{"compound": "aqueous [Si(C6H5O)(OH)3]", "system": "tetrahedral, singlet, ligand bound by 1 phenolic O; ligand, in any protonation state: phenolate", "method": "ωB97M-V/SMD//B3LYP-D4 with no outer waters", "Wiberg bond order from Si to the ligand's phenolic O": 0.69, "minimum silicon–hydroxide Wiberg bond index": 0.76, "maximum Si–OH Wiberg bond index": 0.77}